Relaxed structures from a DFT study of Y on Al's site in InAl3As4 (P-43m)

They can include metastable forms and reference structures, such as a clean host or a free molecule. Learned potentials proposed many of the starting structures, and made any amorphous part.

A periodic cell (Al17As24In6Y), relaxed in r2SCAN with forces of up to 0.14 eV/Å left:
48
Lattice="-5.7807 -5.7807 5.7807 -5.7807 5.7807 5.7807 -5.7807 0 -11.5614" pbc="T T T"
As -10.089 -1.561 -7.243
As -7.457 1.358 -7.173
Al -8.606 -2.913 -5.803
In -5.767 -0.032 -5.76
Al -8.737 2.865 -5.753
As -9.899 -4.404 -4.374
As -7.275 -1.521 -4.252
As -10.085 1.492 -4.24
Y -11.573 -2.857 -2.877
Al -5.779 -2.892 -2.865
Al -2.891 -0.018 -2.891
Al -8.595 0.06 -2.884
Al -11.565 2.898 -2.891
As -7.279 -4.292 -1.503
As -4.279 -1.504 -1.496
As -13.045 1.494 -1.541
As -7.233 1.557 -1.508
As -10.046 4.274 -1.518
As -9.854 -1.376 -1.378
Al -8.594 -2.89 0.05
In -11.55 0.026 0.016
In -5.79 -0.002 0
Al -8.669 2.896 -0.01
As -10.027 -4.289 1.491
As -13.035 -1.558 1.462
As -1.514 -1.502 1.512
As -10.056 1.537 1.517
As -4.283 1.49 1.507
As -7.286 4.276 1.494
As -7.266 -1.485 1.553
Al -11.528 -2.893 2.85
Al -5.819 -2.892 2.932
Al -14.381 -0.063 2.875
Al -2.964 -0.07 2.904
Al -8.673 0.027 2.889
Al -5.787 2.891 2.866
As -10.078 -1.487 4.226
As -7.319 -4.288 4.288
As -7.292 1.539 4.261
As -4.286 4.26 4.253
Al -8.75 -2.889 5.732
In -11.552 -0.006 5.781
In -5.794 0.027 5.757
Al -8.676 2.899 5.79
In -5.788 5.758 5.758
As -7.486 -1.373 7.154
As -10.112 1.558 7.287
Al -8.75 0.06 8.661

A periodic cell (Al17As24In6Y, charge +2), relaxed in r2SCAN with forces of up to 0.14 eV/Å left:
48
Lattice="-5.7807 -5.7807 5.7807 -5.7807 5.7807 5.7807 -5.7807 0 -11.5614" pbc="T T T"
In -5.798 0.027 -11.52
As -7.567 1.238 -7.11
Al -8.681 -2.922 -5.782
In -5.697 -0.049 -5.8
Al -8.795 2.876 -5.755
As -7.271 -1.515 -4.304
As -10.034 -4.264 -4.239
As -10.128 1.476 -4.244
Al -8.54 0.109 -2.964
Al -2.885 -0.029 -2.906
Al -11.613 2.895 -2.888
Y -11.651 -2.729 -2.51
As -10.038 4.252 -1.569
As -7.259 -4.295 -1.548
As -4.265 -1.515 -1.524
As -13.107 1.49 -1.539
As -7.182 1.572 -1.514
As -9.685 -1.205 -1.263
Al -8.648 2.908 -0.061
Al -8.545 -2.933 0.032
In -5.764 -0.016 -0.025
In -11.588 0.08 0.017
As -13.064 -1.54 1.425
As -10.025 -4.28 1.47
As -7.239 -1.456 1.544
As -1.533 -1.516 1.501
As -4.287 1.497 1.515
As -10.018 1.555 1.485
As -7.285 4.273 1.479
Al -11.52 -2.855 2.816
Al -14.428 -0.02 2.833
Al -5.844 -2.955 2.914
Al -3.022 -0.134 2.872
Al -8.671 0.027 2.881
Al -11.532 2.897 2.894
Al -5.806 2.886 2.88
As -10.061 -1.493 4.215
As -7.336 -4.315 4.286
As -4.366 -1.603 4.299
As -7.299 1.514 4.276
As -4.321 4.289 4.279
Al -8.734 -2.907 5.727
In -11.538 -0.029 5.749
In -5.81 -0.022 5.763
Al -8.679 2.884 5.783
As -7.451 -1.445 7.187
As -10.113 1.535 7.26
Al -8.762 0.019 8.632

A periodic cell (Al17As24In6Y, charge -2), relaxed in r2SCAN with forces of up to 0.10 eV/Å left:
48
Lattice="-5.7807 -5.7807 5.7807 -5.7807 5.7807 5.7807 -5.7807 0 -11.5614" pbc="T T T"
As -7.295 -1.492 -10.043
As -10.092 -1.579 -7.239
As -7.505 1.3 -7.089
Al -8.596 -2.914 -5.784
In -5.713 -0.052 -5.766
In -11.545 -5.718 -5.718
Al -8.757 2.87 -5.748
As -9.874 -4.34 -4.299
As -7.245 -1.514 -4.261
As -10.092 1.491 -4.221
Y -11.755 -2.866 -2.897
Al -8.586 0.027 -2.886
Al -2.884 -0.012 -2.899
Al -11.591 2.883 -2.894
As -10.031 4.268 -1.556
As -7.24 -4.297 -1.488
As -9.839 -1.471 -1.451
As -4.264 -1.507 -1.506
As -13.048 1.485 -1.522
As -7.236 1.54 -1.509
In -11.522 -0.077 -0.064
Al -8.561 -2.875 0.049
In -5.777 -0.006 -0.005
Al -8.665 2.908 -0.021
As -10.014 -4.271 1.49
As -13.041 -1.561 1.451
As -10.073 1.509 1.463
As -4.282 1.499 1.516
As -7.289 4.282 1.486
As -7.26 -1.463 1.56
Al -11.541 -2.883 2.849
Al -5.832 -2.896 2.936
Al -14.342 -0.058 2.876
Al -2.963 -0.062 2.913
Al -8.692 0.036 2.873
Al -11.541 2.885 2.901
Al -5.791 2.896 2.881
As -10.078 -1.503 4.213
As -7.314 -4.292 4.3
As -7.31 1.54 4.257
As -4.304 4.29 4.283
Al -8.735 -2.907 5.739
In -5.774 0.051 5.746
In -11.519 -0.017 5.782
Al -8.667 2.891 5.801
As -7.547 -1.284 7.091
As -10.122 1.58 7.297
Al -8.759 0.091 8.677

A periodic cell (Al17As24In6Y, charge -1, atomic moments summing to 0.3 μB), relaxed in r2SCAN:
48
Lattice="-5.7807 -5.7807 5.7807 -5.7807 5.7807 5.7807 -5.7807 0 -11.5614" pbc="T T T"
As -10.091 -1.57 -7.241
As -7.483 1.342 -7.154
Al -8.602 -2.912 -5.798
In -5.762 -0.033 -5.774
Al -8.744 2.869 -5.757
As -9.874 -4.405 -4.373
As -7.268 -1.513 -4.257
As -10.086 1.493 -4.239
Y -11.599 -2.864 -2.882
Al -5.775 -2.892 -2.871
Al -2.891 -0.01 -2.892
Al -8.59 0.059 -2.884
Al -11.569 2.891 -2.891
As -7.27 -4.291 -1.496
As -4.273 -1.503 -1.501
As -13.043 1.491 -1.535
As -7.232 1.558 -1.504
As -10.041 4.275 -1.53
As -9.829 -1.384 -1.384
In -11.54 -0.003 -0.008
In -5.791 -0.008 -0.005
Al -8.668 2.903 -0.012
Al -8.584 -2.887 0.054
As -10.03 -4.285 1.488
As -13.035 -1.561 1.454
As -1.52 -1.5 1.521
As -10.059 1.53 1.502
As -4.291 1.492 1.502
As -7.289 4.28 1.497
As -7.263 -1.477 1.559
Al -11.531 -2.888 2.851
Al -5.821 -2.894 2.929
Al -14.365 -0.064 2.875
Al -2.975 -0.067 2.905
Al -8.675 0.035 2.889
Al -5.789 2.89 2.874
As -10.081 -1.485 4.221
As -7.315 -4.289 4.295
As -7.291 1.532 4.271
As -4.293 4.271 4.261
Al -8.752 -2.893 5.729
In -11.547 -0.009 5.781
In -5.791 0.015 5.769
Al -8.674 2.898 5.793
In -5.784 5.771 5.785
As -7.516 -1.354 7.139
As -10.115 1.562 7.286
Al -8.752 0.069 8.664

A periodic cell (Al17As24In6Y, charge +1, atomic moments summing to 0.6 μB), relaxed in r2SCAN:
48
Lattice="-5.7807 -5.7807 5.7807 -5.7807 5.7807 5.7807 -5.7807 0 -11.5614" pbc="T T T"
As -10.066 -1.565 -7.249
As -7.38 1.412 -7.23
Al -8.58 -2.917 -5.803
In -5.749 -0.018 -5.795
In -11.511 0.058 -5.828
Al -8.689 2.861 -5.769
As -9.848 -4.458 -4.4
As -7.248 -1.513 -4.277
As -13.067 4.265 -4.253
As -10.042 1.492 -4.246
Y -11.592 -2.789 -3.104
Al -8.588 0.021 -2.877
Al -2.885 -0.024 -2.887
Al -5.745 2.847 -2.934
Al -11.539 2.892 -2.895
As -7.269 -4.295 -1.509
As -4.269 -1.515 -1.501
As -13.016 1.482 -1.536
As -7.233 1.526 -1.5
As -10.027 4.258 -1.517
As -9.89 -1.435 -1.421
Al -8.608 -2.909 0.033
In -11.528 -0.01 0.003
In -5.786 -0.029 -0.002
Al -8.655 2.882 -0.011
As -10.016 -4.307 1.488
As -13.009 -1.568 1.467
As -7.278 -1.493 1.537
As -10.047 1.517 1.498
As -4.288 1.474 1.515
As -7.283 4.263 1.507
Al -5.832 -2.878 2.931
Al -14.353 -0.089 2.889
Al -2.931 -0.052 2.915
Al -8.672 0.012 2.879
Al -11.542 2.876 2.898
Al -5.779 2.886 2.868
As -10.098 -1.482 4.214
As -7.304 -4.296 4.3
As -7.314 1.54 4.267
As -4.279 4.251 4.267
Al -8.783 -2.929 5.712
In -11.559 -0.014 5.781
Al -8.681 2.902 5.812
In -5.793 5.737 5.773
As -7.622 -1.218 7.018
As -10.138 1.565 7.285
Al -8.788 0.102 8.707

A periodic cell (Al35As48In12Y), relaxed in r2SCAN:
96
Lattice="5.7807 11.5614 5.7807 5.7807 5.7807 -11.5614 -5.7807 11.5614 -5.7807" pbc="T T T"
Al 0.002 14.452 -14.447
As 4.246 13.078 -13.079
As 1.502 15.849 -13.067
In -0.001 11.569 -11.567
Al 2.885 14.459 -11.562
In -0.014 17.325 -11.533
Al 2.953 20.24 -11.512
As 4.099 10.183 -10.183
As 1.479 13.106 -10.068
As 4.286 15.834 -10.065
As 1.516 18.848 -10.057
As -1.524 15.826 -10.04
As 7.296 18.839 -10.044
As 4.311 21.625 -10.027
Y 5.784 8.652 -8.656
Al -2.873 11.556 -8.679
Al 2.825 11.601 -8.68
Al 5.784 14.444 -8.673
Al 0.002 14.469 -8.684
Al 2.896 17.329 -8.676
Al 0.002 20.227 -8.673
Al 5.784 20.222 -8.672
Al 2.893 23.114 -8.663
As 1.498 10.05 -7.282
As -1.469 13.068 -7.331
As 4.266 13.062 -7.298
As 1.509 15.836 -7.29
As 7.282 15.829 -7.28
As 4.273 18.843 -7.298
As 10.044 18.849 -7.287
As 1.501 21.615 -7.284
As 7.254 21.618 -7.312
As 4.266 24.638 -7.288
As 4.064 7.142 -7.156
As 7.474 10.197 -7.152
In -0.009 5.788 -5.771
Al -2.881 8.661 -5.779
In -0.003 11.567 -5.785
In 5.788 11.596 -5.755
Al -2.824 14.441 -5.826
Al 2.888 14.443 -5.784
Al 8.678 14.457 -5.774
In 0.012 17.346 -5.784
In 5.773 17.339 -5.782
Al 2.897 20.226 -5.789
Al 8.612 20.235 -5.821
Al 2.821 8.655 -5.723
As -4.081 12.928 -4.404
As -1.461 10.018 -4.287
As 4.278 10.047 -4.287
As 1.513 13.057 -4.272
As -1.488 15.838 -4.28
As 4.273 15.824 -4.282
As 10.06 15.845 -4.27
As 1.525 18.842 -4.281
As 7.28 18.839 -4.273
As 4.284 21.612 -4.289
As 1.473 7.269 -4.221
As 7.296 13.085 -4.249
Al 2.884 5.767 -2.875
Al -0.006 8.656 -2.867
Al -2.821 11.502 -2.895
Al 2.883 11.534 -2.89
Al 0.012 14.447 -2.889
Al 5.752 14.429 -2.882
Al 2.891 17.324 -2.891
Al 8.592 17.269 -2.88
Al -2.813 17.389 -2.879
Al 0.04 20.244 -2.904
Al 5.777 20.226 -2.891
As 1.501 4.264 -1.489
As 4.274 7.284 -1.51
As 1.504 10.039 -1.495
As -1.5 13.068 -1.507
As 4.248 13.051 -1.511
As 1.504 15.834 -1.496
As 7.227 15.79 -1.483
As 4.268 18.841 -1.516
As -1.46 18.901 -1.505
As 1.532 21.611 -1.52
In -0.008 5.813 -0.024
Al 2.9 8.664 0.007
In 0.012 11.565 0
In 5.779 11.568 -0.005
Al 2.887 14.442 0.007
Al 8.66 14.441 0.008
In 0.003 17.351 0.002
In 0.007 23.102 -0.029
As 1.518 7.277 1.513
As 4.292 10.052 1.504
As 7.285 13.058 1.516
As 4.275 15.828 1.506
As 1.511 18.853 1.511
Al 2.896 11.541 2.894
Al 5.779 14.445 2.895
Al 2.884 17.328 2.885

A periodic cell (Al17As24In6Y, charge +1, net moment 1 μB), relaxed in HSE06 with forces of up to 0.14 eV/Å left:
48
Lattice="-5.7807 -5.7807 5.7807 -5.7807 5.7807 5.7807 -5.7807 0 -11.5614" pbc="T T T"
As -10.058 -1.574 -7.261
As -7.368 1.422 -7.24
Al -8.584 -2.922 -5.799
In -5.756 -0.023 -5.791
In -11.484 0.054 -5.83
Al -8.683 2.854 -5.77
As -9.874 -4.429 -4.378
As -7.253 -1.522 -4.27
As -13.062 4.27 -4.255
As -10.04 1.498 -4.237
Y -11.609 -2.768 -3.085
Al -8.589 0.019 -2.876
Al -2.886 -0.023 -2.888
Al -11.54 2.895 -2.893
As -7.278 -4.294 -1.508
As -4.267 -1.517 -1.501
As -13.012 1.483 -1.536
As -7.233 1.531 -1.507
As -10.03 4.265 -1.518
As -9.898 -1.442 -1.429
Al -8.613 -2.905 0.033
In -11.527 -0.011 0.006
In -5.785 -0.025 -0.006
Al -8.658 2.882 -0.016
As -10.019 -4.307 1.486
As -13.013 -1.567 1.47
As -7.273 -1.495 1.536
As -10.05 1.523 1.501
As -4.281 1.47 1.518
As -7.287 4.256 1.51
Al -11.524 -2.929 2.847
Al -5.83 -2.885 2.927
Al -14.362 -0.079 2.884
Al -2.921 -0.05 2.917
Al -8.677 0.008 2.872
Al -11.547 2.875 2.905
Al -5.776 2.878 2.867
As -10.094 -1.482 4.221
As -7.298 -4.302 4.296
As -7.32 1.53 4.27
As -4.274 4.238 4.263
Al -8.781 -2.942 5.705
In -11.567 -0.014 5.781
Al -8.679 2.905 5.815
In -5.78 5.738 5.771
As -7.627 -1.208 6.999
As -10.131 1.557 7.282
Al -8.785 0.101 8.714

A periodic cell (Al17As24In6Y), relaxed in HSE06:
48
Lattice="-5.7807 -5.7807 5.7807 -5.7807 5.7807 5.7807 -5.7807 0 -11.5614" pbc="T T T"
As -10.091 -1.558 -7.246
As -7.463 1.345 -7.154
Al -8.61 -2.912 -5.805
In -5.767 -0.04 -5.759
Al -8.739 2.865 -5.75
As -9.893 -4.422 -4.394
As -7.275 -1.521 -4.253
As -10.085 1.489 -4.242
Y -11.573 -2.863 -2.881
Al -5.776 -2.892 -2.866
Al -2.892 -0.011 -2.891
Al -8.594 0.061 -2.881
Al -11.566 2.893 -2.89
As -7.277 -4.289 -1.501
As -4.276 -1.502 -1.498
As -13.044 1.492 -1.535
As -7.231 1.555 -1.504
As -10.046 4.274 -1.521
As -9.849 -1.364 -1.364
In -11.546 0.029 0.02
In -5.787 -0.006 -0.003
Al -8.665 2.899 -0.009
Al -8.595 -2.888 0.053
As -10.033 -4.288 1.489
As -13.036 -1.552 1.461
As -1.517 -1.502 1.518
As -10.052 1.537 1.516
As -4.288 1.492 1.503
As -7.284 4.282 1.496
As -7.262 -1.483 1.552
Al -11.531 -2.89 2.851
Al -5.817 -2.894 2.928
Al -14.38 -0.06 2.875
Al -2.968 -0.063 2.904
Al -8.673 0.025 2.89
Al -5.79 2.891 2.868
As -10.08 -1.487 4.228
As -7.313 -4.29 4.293
As -7.294 1.538 4.264
As -4.286 4.259 4.253
Al -8.749 -2.889 5.731
In -11.554 -0.005 5.778
In -5.793 0.03 5.752
Al -8.678 2.9 5.792
In -5.791 5.746 5.757
As -7.49 -1.359 7.138
As -10.112 1.553 7.285
Al -8.748 0.06 8.66

A periodic cell (Al17As24In6Y, charge -1, net moment 1 μB), relaxed in HSE06 with forces of up to 0.13 eV/Å left:
48
Lattice="-5.7807 -5.7807 5.7807 -5.7807 5.7807 5.7807 -5.7807 0 -11.5614" pbc="T T T"
As -10.091 -1.566 -7.242
As -7.472 1.352 -7.16
Al -8.607 -2.912 -5.796
In -5.766 -0.038 -5.771
Al -8.741 2.872 -5.759
In -11.559 5.772 -5.775
As -9.884 -4.391 -4.358
As -7.27 -1.523 -4.251
As -10.084 1.496 -4.239
Y -11.608 -2.865 -2.884
Al -5.771 -2.89 -2.865
Al -2.893 -0.008 -2.894
Al -8.597 0.052 -2.885
Al -11.57 2.892 -2.894
As -7.277 -4.286 -1.502
As -4.27 -1.502 -1.493
As -13.04 1.495 -1.533
As -7.237 1.558 -1.51
As -10.043 4.274 -1.53
As -9.846 -1.4 -1.4
In -11.542 -0.009 -0.01
In -5.791 -0.001 -0.004
Al -8.669 2.903 -0.011
Al -8.59 -2.883 0.052
As -10.032 -4.285 1.485
As -13.035 -1.564 1.46
As -1.518 -1.497 1.517
As -10.066 1.53 1.5
As -4.285 1.493 1.504
As -7.287 4.284 1.493
As -7.263 -1.478 1.559
Al -11.528 -2.888 2.855
Al -5.82 -2.895 2.93
Al -14.37 -0.063 2.874
Al -2.967 -0.062 2.907
Al -8.676 0.039 2.886
Al -5.791 2.888 2.867
As -10.075 -1.485 4.223
As -7.313 -4.293 4.294
As -7.286 1.532 4.269
As -4.294 4.267 4.254
Al -8.745 -2.894 5.733
In -11.548 -0.003 5.776
In -5.788 0.017 5.773
Al -8.671 2.892 5.796
As -7.505 -1.363 7.149
As -10.114 1.559 7.291
Al -8.744 0.067 8.666

A periodic cell (Al17As24In6Y, charge +2), relaxed in HSE06 with forces of up to 0.17 eV/Å left:
48
Lattice="-5.7807 -5.7807 5.7807 -5.7807 5.7807 5.7807 -5.7807 0 -11.5614" pbc="T T T"
As -7.563 1.242 -7.123
Al -8.684 -2.936 -5.781
In -5.703 -0.047 -5.796
Al -8.785 2.88 -5.758
In -11.567 -5.753 -5.744
As -7.282 -1.523 -4.302
As -10.13 1.483 -4.252
As -10.046 -4.256 -4.233
Al -8.542 0.115 -2.97
Al -2.881 -0.025 -2.907
Al -11.609 2.901 -2.893
Y -11.639 -2.743 -2.527
As -7.266 -4.294 -1.558
As -10.039 4.26 -1.571
As -4.259 -1.518 -1.526
As -13.102 1.493 -1.55
As -7.187 1.567 -1.504
As -9.682 -1.196 -1.258
Al -8.654 2.912 -0.061
Al -8.551 -2.94 0.03
In -5.755 -0.016 -0.022
In -11.604 0.079 0.022
As -13.064 -1.547 1.441
As -10.027 -4.283 1.475
As -7.247 -1.451 1.54
As -1.524 -1.508 1.495
As -4.273 1.5 1.515
As -10.013 1.551 1.486
As -7.287 4.271 1.477
Al -11.522 -2.865 2.821
Al -14.436 -0.015 2.823
Al -5.847 -2.951 2.912
Al -3.023 -0.14 2.871
Al -8.669 0.03 2.89
Al -11.53 2.895 2.892
Al -5.805 2.884 2.87
As -10.066 -1.495 4.214
As -7.333 -4.314 4.29
As -4.368 -1.606 4.306
As -7.297 1.526 4.278
As -4.322 4.278 4.271
Al -8.726 -2.899 5.729
In -11.541 -0.023 5.751
In -5.819 -0.021 5.767
Al -8.681 2.885 5.792
As -7.439 -1.459 7.207
As -10.115 1.536 7.269
Al -8.759 0.015 8.632

A periodic cell (Al17As24In6Y, charge -2), relaxed in HSE06 with forces of up to 0.12 eV/Å left:
48
Lattice="-5.7807 -5.7807 5.7807 -5.7807 5.7807 5.7807 -5.7807 0 -11.5614" pbc="T T T"
As -10.092 -1.567 -7.242
As -7.488 1.313 -7.093
Al -8.605 -2.916 -5.788
In -5.723 -0.065 -5.757
Al -8.76 2.874 -5.755
In -11.538 -5.713 -5.72
As -9.871 -4.331 -4.285
As -7.26 -1.529 -4.251
As -10.082 1.496 -4.217
Y -11.752 -2.874 -2.902
Al -8.593 0.02 -2.878
Al -2.891 -0.012 -2.909
Al -11.594 2.883 -2.9
As -10.038 4.264 -1.556
As -7.258 -4.28 -1.501
As -9.857 -1.489 -1.463
As -4.254 -1.508 -1.497
As -13.036 1.486 -1.516
As -7.243 1.551 -1.513
In -11.523 -0.08 -0.054
In -5.783 -0.005 -0.013
Al -8.666 2.917 -0.016
Al -8.568 -2.866 0.052
As -10.022 -4.268 1.486
As -13.043 -1.572 1.456
As -1.511 -1.485 1.51
As -10.078 1.517 1.463
As -4.282 1.492 1.51
As -7.279 4.282 1.49
As -7.254 -1.464 1.566
Al -11.534 -2.877 2.857
Al -5.825 -2.901 2.936
Al -14.346 -0.063 2.879
Al -2.953 -0.052 2.912
Al -8.697 0.038 2.867
Al -11.537 2.892 2.906
Al -5.785 2.888 2.878
As -10.066 -1.501 4.226
As -7.313 -4.303 4.291
As -7.307 1.535 4.252
As -4.309 4.295 4.276
Al -8.723 -2.915 5.744
In -11.533 -0.01 5.769
In -5.771 0.061 5.751
Al -8.663 2.879 5.806
As -7.536 -1.291 7.1
As -10.125 1.566 7.293
Al -8.75 0.093 8.68

A periodic cell (Al17As24In6Y, charge +1, net moment 1 μB), relaxed in DD-RSH-CAM with forces of up to 0.11 eV/Å left:
48
Lattice="-5.7807 -5.7807 5.7807 -5.7807 5.7807 5.7807 -5.7807 0 -11.5614" pbc="T T T"
As -7.282 -1.511 -10.034
As -10.058 -1.576 -7.26
As -7.369 1.425 -7.245
Al -8.582 -2.922 -5.8
In -5.756 -0.021 -5.793
In -11.485 0.053 -5.829
Al -8.685 2.854 -5.77
As -9.869 -4.429 -4.377
As -7.252 -1.521 -4.269
As -10.039 1.498 -4.236
Y -11.609 -2.764 -3.09
Al -8.588 0.019 -2.876
Al -2.886 -0.024 -2.888
Al -11.54 2.895 -2.893
As -7.278 -4.294 -1.508
As -4.266 -1.518 -1.502
As -13.013 1.484 -1.537
As -7.233 1.532 -1.507
As -10.03 4.264 -1.519
As -9.895 -1.446 -1.43
Al -8.611 -2.906 0.035
In -11.528 -0.011 0.004
In -5.785 -0.025 -0.006
Al -8.659 2.882 -0.016
As -10.018 -4.308 1.487
As -13.013 -1.569 1.469
As -7.274 -1.495 1.538
As -10.05 1.524 1.501
As -4.28 1.47 1.519
As -7.288 4.255 1.51
Al -11.523 -2.929 2.846
Al -5.831 -2.884 2.928
Al -14.36 -0.082 2.885
Al -2.923 -0.052 2.918
Al -8.677 0.009 2.873
Al -11.547 2.875 2.905
Al -5.775 2.879 2.867
As -10.093 -1.483 4.218
As -7.299 -4.302 4.296
As -7.32 1.532 4.27
As -4.273 4.238 4.263
Al -8.781 -2.941 5.705
In -11.565 -0.014 5.781
Al -8.679 2.905 5.816
In -5.781 5.74 5.772
As -7.629 -1.21 7.001
As -10.132 1.56 7.284
Al -8.786 0.101 8.714

A periodic cell (Al17As24In6Y), relaxed in DD-RSH-CAM with forces of up to 0.10 eV/Å left:
48
Lattice="-5.7807 -5.7807 5.7807 -5.7807 5.7807 5.7807 -5.7807 0 -11.5614" pbc="T T T"
As -10.091 -1.56 -7.245
As -7.466 1.347 -7.156
Al -8.608 -2.911 -5.806
In -5.767 -0.038 -5.761
Al -8.741 2.866 -5.75
As -9.889 -4.421 -4.392
As -7.275 -1.52 -4.253
As -10.085 1.49 -4.24
Y -11.572 -2.861 -2.881
Al -5.777 -2.891 -2.866
Al -2.892 -0.012 -2.891
Al -8.592 0.062 -2.882
Al -11.566 2.894 -2.89
As -7.277 -4.289 -1.501
As -4.275 -1.503 -1.498
As -13.045 1.492 -1.536
As -7.231 1.556 -1.504
As -10.045 4.273 -1.521
As -9.845 -1.364 -1.365
In -11.547 0.029 0.019
In -5.788 -0.006 -0.003
Al -8.666 2.9 -0.009
Al -8.593 -2.889 0.054
As -10.032 -4.288 1.489
As -13.036 -1.554 1.46
As -1.517 -1.502 1.518
As -10.053 1.538 1.515
As -4.288 1.492 1.503
As -7.285 4.281 1.496
As -7.263 -1.483 1.553
Al -11.53 -2.891 2.85
Al -5.818 -2.894 2.929
Al -14.378 -0.062 2.877
Al -2.97 -0.066 2.904
Al -8.673 0.026 2.89
Al -5.79 2.891 2.868
As -10.079 -1.487 4.226
As -7.314 -4.29 4.293
As -7.294 1.538 4.265
As -4.286 4.259 4.253
Al -8.75 -2.89 5.73
In -11.553 -0.006 5.778
In -5.793 0.029 5.754
Al -8.677 2.9 5.791
In -5.791 5.748 5.759
As -7.494 -1.36 7.14
As -10.112 1.555 7.286
Al -8.75 0.061 8.661

A periodic cell (Al17As24In6Y, charge -1, net moment 1 μB), relaxed in DD-RSH-CAM with forces of up to 0.11 eV/Å left:
48
Lattice="-5.7807 -5.7807 5.7807 -5.7807 5.7807 5.7807 -5.7807 0 -11.5614" pbc="T T T"
As -10.091 -1.569 -7.242
As -7.475 1.354 -7.162
Al -8.605 -2.912 -5.797
In -5.765 -0.036 -5.773
Al -8.743 2.872 -5.759
In -11.559 5.774 -5.774
As -9.881 -4.39 -4.355
As -7.27 -1.522 -4.252
As -10.083 1.496 -4.238
Y -11.606 -2.863 -2.884
Al -5.772 -2.89 -2.866
Al -2.893 -0.009 -2.893
Al -8.594 0.053 -2.886
Al -11.57 2.892 -2.894
As -7.277 -4.286 -1.502
As -4.269 -1.503 -1.494
As -13.041 1.494 -1.535
As -7.237 1.56 -1.51
As -10.043 4.274 -1.531
As -9.842 -1.401 -1.401
In -11.543 -0.009 -0.011
In -5.792 -0.002 -0.004
Al -8.669 2.904 -0.011
Al -8.588 -2.884 0.052
As -10.031 -4.285 1.486
As -13.035 -1.566 1.459
As -1.518 -1.497 1.518
As -10.066 1.53 1.5
As -4.284 1.493 1.505
As -7.288 4.284 1.494
As -7.264 -1.478 1.561
Al -11.528 -2.888 2.853
Al -5.821 -2.896 2.931
Al -14.368 -0.065 2.875
Al -2.97 -0.065 2.906
Al -8.676 0.039 2.886
Al -5.791 2.888 2.867
As -10.075 -1.485 4.221
As -7.314 -4.293 4.294
As -7.286 1.531 4.27
As -4.295 4.267 4.254
Al -8.747 -2.895 5.731
In -11.548 -0.004 5.776
In -5.787 0.016 5.774
Al -8.671 2.892 5.796
As -7.508 -1.365 7.151
As -10.114 1.56 7.291
Al -8.747 0.067 8.667

A periodic cell (Al17As24In6Y, charge +2), relaxed in DD-RSH-CAM with forces of up to 0.15 eV/Å left:
48
Lattice="-5.7807 -5.7807 5.7807 -5.7807 5.7807 5.7807 -5.7807 0 -11.5614" pbc="T T T"
As -7.566 1.241 -7.125
Al -8.683 -2.937 -5.78
In -5.701 -0.046 -5.798
Al -8.787 2.879 -5.76
In -11.565 -5.75 -5.741
As -7.283 -1.523 -4.303
As -10.129 1.485 -4.25
As -10.046 -4.249 -4.226
Al -8.54 0.116 -2.972
Al -2.883 -0.026 -2.907
Al -11.61 2.9 -2.893
Y -11.641 -2.736 -2.519
As -7.267 -4.293 -1.561
As -13.105 1.493 -1.551
As -10.038 4.259 -1.574
As -4.258 -1.52 -1.527
As -7.186 1.568 -1.506
As -9.676 -1.195 -1.258
Al -8.654 2.912 -0.064
Al -8.549 -2.94 0.031
In -5.756 -0.016 -0.022
In -11.605 0.078 0.021
As -13.066 -1.549 1.44
As -10.026 -4.282 1.475
As -7.248 -1.452 1.542
As -1.524 -1.508 1.495
As -4.271 1.501 1.517
As -10.011 1.551 1.485
As -7.289 4.27 1.479
Al -11.522 -2.864 2.82
Al -14.435 -0.016 2.822
Al -5.849 -2.951 2.914
Al -3.026 -0.144 2.871
Al -8.668 0.03 2.89
Al -11.53 2.895 2.89
Al -5.804 2.883 2.87
As -10.065 -1.495 4.212
As -7.334 -4.315 4.289
As -4.368 -1.609 4.306
As -7.297 1.527 4.279
As -4.322 4.279 4.271
Al -8.728 -2.901 5.726
In -11.541 -0.024 5.751
In -5.817 -0.022 5.769
Al -8.68 2.885 5.793
As -7.441 -1.462 7.207
As -10.114 1.537 7.27
Al -8.76 0.014 8.632

A periodic cell (Al17As24In6Y, charge -2), relaxed in DD-RSH-CAM with forces of up to 0.12 eV/Å left:
48
Lattice="-5.7807 -5.7807 5.7807 -5.7807 5.7807 5.7807 -5.7807 0 -11.5614" pbc="T T T"
As -10.091 -1.571 -7.242
As -7.492 1.315 -7.095
Al -8.602 -2.916 -5.788
In -5.722 -0.061 -5.759
Al -8.762 2.875 -5.754
In -11.537 -5.712 -5.718
As -9.868 -4.328 -4.282
As -7.26 -1.527 -4.252
As -10.082 1.496 -4.215
Y -11.75 -2.873 -2.901
Al -8.591 0.021 -2.878
Al -2.892 -0.013 -2.908
Al -11.593 2.883 -2.9
As -10.037 4.264 -1.557
As -7.258 -4.28 -1.501
As -9.855 -1.491 -1.467
As -4.254 -1.509 -1.498
As -13.037 1.485 -1.516
As -7.243 1.553 -1.512
In -11.522 -0.079 -0.055
In -5.783 -0.005 -0.013
Al -8.666 2.917 -0.017
Al -8.567 -2.867 0.052
As -10.02 -4.267 1.486
As -13.043 -1.572 1.454
As -1.511 -1.485 1.509
As -10.078 1.518 1.463
As -4.282 1.492 1.511
As -7.28 4.282 1.49
As -7.255 -1.463 1.568
Al -11.535 -2.877 2.855
Al -5.827 -2.901 2.937
Al -14.344 -0.064 2.879
Al -2.955 -0.055 2.911
Al -8.697 0.039 2.868
Al -11.538 2.892 2.906
Al -5.786 2.888 2.878
As -10.066 -1.502 4.223
As -7.314 -4.304 4.292
As -7.306 1.533 4.253
As -4.311 4.294 4.276
Al -8.726 -2.916 5.741
In -11.533 -0.01 5.769
In -5.769 0.058 5.752
Al -8.663 2.88 5.805
As -7.54 -1.293 7.1
As -10.126 1.568 7.294
Al -8.752 0.093 8.681
